Calculated properties

Compound  Case  Theory  Remark  Integral reaction energy at this coverage, averaged from zero coverage [eV]
initially bare Au(100), after adsorbing 17.8 F per nm²  reaction HF(g) → F(surface) + 1/2 H2(g), 1.34 nm² cell  r2SCAN+rVV10  this method missed its lab check; a rebuilt layer, which a real surface needn't reach  0.96
(2×1)-reconstructed Si(100) with one Br on every dimer atom after Br→F exchange of 0.8 per nm²  reaction Br(surface) + 1/2 F2(g) → F(surface) + 1/2 Br2(g), simulation cell with a 1.18 nm² cross-section parallel to the surface  RPBE//r2SCAN+rVV10  r2SCAN+rVV10 missed its lab check on metals  -2.60
O-covered Ir(111) at a coverage of 23.6 O atoms/nm², starting from the clean surface  reaction O(g) → O(surface), simulation cell with a 0.76 nm² cross-section parallel to the surface  rev-vdW-DF2//r2SCAN+rVV10  r2SCAN+rVV10 missed its lab check; a rebuilt layer, which a real surface needn't reach; r2SCAN+rVV10's magnetism here may be an artefact  -4.20
m-WO$_{3}$(001), clean before modification, with 2.8 O nm⁻² converted to 2 Cl each  reaction O(surface) + Cl2(g) → 2 Cl(surface) + 1/2 O2(g), simulation cell with a 1.08 nm² cross-section parallel to the surface  rev-vdW-DF2//r2SCAN+rVV10  not checked against measurements  0.20